HSE06-D3(BJ)//r2SCAN+rVV10 gives the reaction Cl* + H* → HCl(g) (recombinative desorption) at the two atoms of one dimer (Si-Cl and Si-H) on otherwise uncovered Si(001)-2×1 surface, one C atom buried just below the reacting site (lateral cell area of 2.36 nm²) (remark: not checked against measurements) a ΔE to the non-interacting products (reaction energy) of 3.11 eV. rev-vdW-DF2//r2SCAN+rVV10 gives the reaction Hf(MeCp)2Me(OMe) → C14H19HfO* + H* (by C-H scission; Hf(MeCp)2Me(OMe) = methoxo(methyl)bis(methylcyclopentadienyl)hafnium) at a full inhibitor layer of (dimethylamino)trimethylsilane (bound by SiMe3(NMe2) → SiC5H14N* + ½ H2; 1.9 per nm²) on bare Ru(0001) (1.57 nm² cell) (remark: not checked against measurements; the inhibitors move aside, over an unknown barrier) an energy change of reaction from isolated reactants to adsorbed products of 0.08 eV. RPBE//r2SCAN+rVV10 predicts that the etch step (*N)2SiF2 + HF(g) → (*N)SiF3 + *NH (HF breaking the Si-N back bond; once the site has reacted with 1 HF) on a-Si₃N₄ surface at coverages of 4.3 nm⁻² for NH₂ and 4.3 nm⁻² for NH (reacting Si: initial d(Si-F) = 1.59, 1.61 Å, d(Si-N) = 1.73, 1.75 Å, 1.73 Å bond broken, 1.16 nm² supercell) (remark: not checked against measurements; one patch of a glass that a learned potential made; one site of one small amorphous model; other bonds change too; the surface is metastable, as it has a lower form) has a net energy change from non-interacting reactants to product at the preferred site among those tested of -1.12 eV. r2SCAN+rVV10 predicts that the reaction Mo(CO)6 → Mo(CO)5* + CO* at a full inhibitor layer of trimethoxy(phenyl)silane (bound by SiPh(OMe)3 → SiC9H13O3* + ½ H2; 1.3 per nm²) on bare Mo(110) (1.54 nm² cell) (remark: not checked against measurements) has an energy change of reaction from isolated reactants to adsorbed products of -3.90 eV. r2SCAN+rVV10 predicts that the reaction RuO4 → RuO3* + O* on clean Cu(111) (slab cell with a surface area of 0.88 nm²) (remark: not checked against measurements) has a reaction energy from the separated reactants to the adsorbed products, with the surface annealed of -3.31 eV. r2SCAN+rVV10//rev-vdW-DF2 gives the reaction SiH3F* → SiH2F* + H* on Ru/Si-terminated CsCl-type RuSi(110) (remark: not checked against measurements) an energy change of the surface reaction, each species adsorbed on its own of 0.09 eV. optB88-vdW//rev-vdW-DF2 predicts that the surface reaction MoNF₃(ads) + H(ads) → MoNF₂(ads) + HF(ads) on Mo/N-terminated β-Mo₂N(001) (remark: this method puts whole depositions too far uphill) has an energy change of the surface reaction, each species adsorbed on its own of 1.93 eV. r2SCAN+rVV10 predicts that the reaction Hf(NMe2)4 → Hf(NMe2)3* + NMe2* (Hf(NMe2)4 = tetrakis(dimethylamido)hafnium) at a full inhibitor layer of aniline (bound by aniline → aniline*; 1.8 per nm²) on bare Pt(111) (1.67 nm² cell) (remark: not checked against measurements; other bonds change too; the inhibitors move aside, over an unknown barrier) has an energy change of reaction from isolated reactants to adsorbed products of -0.65 eV. optB88-vdW//rev-vdW-DF2 predicts that SiHI₂* dissociation to SiHI* + I* on the NiSi(111) surface exposing both Ni and Si (remark: not checked against measurements) has an energy change of the surface reaction, each species adsorbed on its own of -0.68 eV. rev-vdW-DF2//r2SCAN+rVV10 gives the etch step *WO + *Cl → WOCl(g) (the W is an adatom, and takes Cl from the terrace) on W(110) + 0.9 Cl nm⁻² (terrace) (A = 1.13 nm² per surface cell) (remark: not checked against measurements) a reaction energy with the adsorbed products as the final state of 0.91 eV and a reaction energy to the adsorbed product in its lowest form found of -0.55 eV. optB88-vdW//rev-vdW-DF2 gives *SiFCH₃ → *SiCH₃ + *F on TaSi₂(101̄2) (Si-terminated) (remark: not checked against measurements) an energy change of the surface reaction, each species adsorbed on its own of -0.25 eV. RPBE//rev-vdW-DF2 gives the SiClF₂* → SiF₂* + Cl* step on the Si-terminated IrSi(011) slab (axes b < a < c) (remark: not checked against measurements) an energy change of the surface reaction, each species adsorbed on its own of -0.58 eV. r2SCAN+rVV10 gives the reaction H* + H* → H2(g) (recombinative desorption) at neighbouring atoms of two dimers in one row (Si-H and Si-H) on otherwise clean silicon(001)-2×1, strained by +3.0% in-plane (lateral cell area of 2.51 nm²) (remark: not checked against measurements; a bare dimer is flat rather than buckled in some state; on this stretched face a flat dimer may be lower) a ΔE to the non-interacting products (reaction energy) of 2.07 eV, a ΔE(ads. products), pre-desorption reaction energy of 2.05 eV and a product desorption energy of 0.02 eV. PBE0-D3(BJ) on r2SCAN+rVV10 geometries gives the reaction Ge-S + H2O → Ge-OH + H-S of one molecule with one Ge-S bond in GeS₂ with an amorphous structure (one site chosen for a low-lying TS, d(Ge–S) = 2.15 Å, ∠Ge–S–Ge = 105°, 3 S on the attacked Ge, 2 Ge on the leaving S) (remark: the same calculation in r2SCAN+rVV10 missed its lab check on reaction energies; a learned potential made the glass; the attacked bond doesn't fully break) a ΔE_r with respect to the isolated gas molecule and the empty glass host (exothermic if < 0) of -0.75 eV. r2SCAN+rVV10//rev-vdW-DF2 gives the surface reaction CH₂N* → CH₂* + N* on the Ni-terminated δ-Ni₂Si(100) surface (axes b < a < c) (remark: not checked against measurements) an energy change of the surface reaction, each species adsorbed on its own of 0.38 eV. r2SCAN+rVV10//rev-vdW-DF2 predicts that the reaction CH3CH2CH* → CH3CH2C* + H* on Si-terminated TiSi(210) (axes b < c < a) (remark: not checked against measurements) has an energy change of the surface reaction, each species adsorbed on its own of 0.40 eV. RPBE//rev-vdW-DF2 gives the reaction Co(tmeda)Cl2* → CoCl2* + tmeda* on Si-terminated CoSi2(111) (tmeda: tetramethylethylenediamine) (remark: this method puts whole depositions too far uphill) an energy change of the surface reaction, each species adsorbed on its own of -0.56 eV. r2SCAN+rVV10 gives the ligand transfer O* + SO2Cl2 → O-SO2Cl* + Cl*, which hands Cl to a top Cu atom (originally bonded to 1 O) on adsorbate-free Cu₂O(111) (A = 1.24 nm² per surface cell) (remark: not checked against measurements) a ΔE from the separated reactants to the product of -2.98 eV. optB88-vdW//rev-vdW-DF2 gives *CH₂ → *CH + *H on NbSi₂(101̄2) (Si-terminated) (remark: not checked against measurements) an energy change of the surface reaction, each species adsorbed on its own of -0.17 eV. optB88-vdW//rev-vdW-DF2 predicts that the step in which adsorbed IrCl(CO)₃ and adsorbed Al react to give adsorbed Ir(CO)₃ and adsorbed AlCl on Ir(111) (remark: this method puts whole depositions too far uphill) has an energy change of the surface reaction, each species adsorbed on its own of -1.24 eV. optB88-vdW//rev-vdW-DF2 gives the reaction Ti(CH3)2Cp2* → Ti(CH2)(CH3)Cp2* + H* on Si-terminated C54-TiSi2(111) (remark: this method puts whole depositions too far uphill) an energy change of the surface reaction, each species adsorbed on its own of -0.46 eV. r2SCAN+rVV10 gives the reaction NH2* + EtOH → OEt* + NH3 (EtOH = ethanol) on AlN(0001), with NH2 on three in four of the top Al atoms and NH3 on the rest (1.00 nm² cell) (remark: not checked against measurements; the polar slab has an unscreened field) a reaction energy to the fully separated products, referenced to the separated reactants of -0.62 eV. RPBE//r2SCAN+rVV10 gives the reaction La-O-H* + Hf(NMe2)4 → La-O-Hf(NMe2)3* + HNMe2 (next cycle's ligand exchange; following O-H* + LaCp3 → O-La(C5H5)2* + CpH and then O-La(C5H5)2* + H2O → O-La(C5H5)(OH)* + CpH and then O-La(C5H5)(OH)* + H2O → O-La(OH)2* + CpH; the grafted La is bonded to two O and two OH of the surface) on α-cristobalite SiO₂(101) with single silanols (one OH per surface Si) at 4.9 per nm² (lateral cell area of 1.63 nm²) (remark: not checked against measurements) a reaction energy with both reactants and products at infinite separation of -0.69 eV, a pre-desorption reaction energy, from separated reactants to adsorbed products of -1.14 eV and a product desorption energy of 0.45 eV. rev-vdW-DF2 predicts that the reaction Al(CH3CH(CH2)CH3)2(CH2CHCH2)* → Al(CH3CH(CH2)CH3)(CH2CHCH2)* + CH3CH(CH2)CH3* on Al/Ni-terminated NiAl(110) (remark: this method puts whole depositions too far uphill) has an energy change of the surface reaction, each species adsorbed on its own of -0.01 eV.